An ordered monolayer of the phosphonic acid C12H11O3P (R-PO(OH)2 → RPO3H* + ½ H2, R = biphenyl-4-yl) on bare Pt(111) surface (5 molecules/nm², 2 per cell) was studied in rev-vdW-DF2 (remark: this kind of calculation missed its lab check; such tilts were far too large; includes a rearrangement of the surface), where its mean tilt of the tails from the surface normal equals 3.5 degrees.